{"compound": "PH adsorbed on Rh(100)", "method": "rev-vdW-DF2", "shortest bond from adsorbate P to surface Rh [Å]": 2.31, "P-H bond length within the adsorbate [Å]": 1.43}